When the reaction SiHCl3* → SiCl3* + H* on Si-terminated NbSi2(10-12) precovered with 3.9 CH3O per nm² (surface cell area 1.53 nm²) is calculated with optB88-vdW//rev-vdW-DF2 (remark: the same calculation in rev-vdW-DF2 missed its lab check on clean surfaces' barriers; the saddle is mainly another motion than the bond's breaking), the E_TS relative to the gas-phase reactant is -0.40 eV.
We ran optB88-vdW//rev-vdW-DF2 on splitting of HCOOH* into HCO* and OH* on the (321) face of molybdenum with preadsorbed chlorine at 7.2 × 10¹⁴ cm⁻² (surface cell area 1.11 nm²) (remark: the same calculation in rev-vdW-DF2 missed its lab check on clean surfaces' barriers; any barrier to entering the layer is left out) and found that its E_TS relative to the gas-phase reactant is -0.59 eV.
We ran optB88-vdW//rev-vdW-DF2 on CH3OH* → CH3O* + H* on Ir(111) with 2.5 Me-amd per nm² (1.61 nm² cell, Me-amd: N,N'-dimethylacetamidinate) (remark: the same calculation in rev-vdW-DF2 missed its lab check on clean surfaces' barriers; any barrier to entering the layer is left out) and found that its E_TS relative to the gas-phase reactant is -0.07 eV.
We ran RPBE//rev-vdW-DF2 on the reaction Si2Cl6* → SiCl2SiCl3* + Cl* on Si-terminated NiSi2(111) precovered with 5.2 CH2CHCH2 per nm² (1.15 nm² cell) (remark: the layer has a lower arrangement that the search missed; the surface itself rearranges; the search may have missed a lower arrangement of the layer; the barrier may be too low, as DFT didn't follow the whole path) and found that its E_TS relative to the gas-phase reactant is 3.69 eV.
When the reaction Ru(cymene)(chd)* → Ru(cyclo[CH2CHCHCHCHCH])(cymene)* + H* on Ru(10-15) precovered with 5.9 CO per nm² (1.69 nm² cell, chd: 1,3-cyclohexadiene, cymene: p-cymene) is calculated with optB88-vdW//rev-vdW-DF2 (remark: the same calculation in rev-vdW-DF2 missed its lab check on clean surfaces' barriers; the barrier may be too high, as the path starts above the reactants' lowest state; any barrier to entering the layer is left out), the E_TS relative to the gas-phase reactant is -3.61 eV.
We ran optB88-vdW//rev-vdW-DF2 on splitting of RhCl(CO)2* into RhCl(CO)* and CO* on the (211) face of rhodium with preadsorbed silicon at 3.7 × 10¹⁴ cm⁻² (surface cell area 1.07 nm²) (remark: the same calculation in rev-vdW-DF2 missed its lab check on clean surfaces' barriers) and found that its E_TS relative to the gas-phase reactant is -4.33 eV.
We ran rev-vdW-DF2 on the reaction AlH(CH3)2* → AlH(CH3)* + CH3* on Al-terminated γ-TiAl(110) precovered with 10.2 CH3 per nm² (surface cell area 1.37 nm²) (remark: this method missed its lab check on clean surfaces' barriers; the layer has a lower arrangement that the search missed; the surface itself rearranges; the layer rearranges into a higher form than its reference, and a lower one may exist; may include a further rebuilding of the surface) and found that its E_TS relative to the gas-phase reactant is 2.45 eV.
We ran rev-vdW-DF2 on the reaction SiH3Cl* → SiH3* + Cl* on Si-terminated TaSi2(10-12) precovered with 3.9 N(CH3)2 per nm² (surface cell area 1.53 nm²) (remark: this method missed its lab check on clean surfaces' barriers; the layer rearranges into a higher form than its reference, and a lower one may exist) and found that its E_TS relative to the gas-phase reactant is 0.64 eV.